As4Cu7Mn (Amm2) was studied in DFT (PBEsol), where its density of states within about 0.4 eV of the Fermi level equals 0.399 states/eV per atom, its spin polarisation near the Fermi level equals -5.24 % and its largest spin moment on one atom equals 2.969 μB.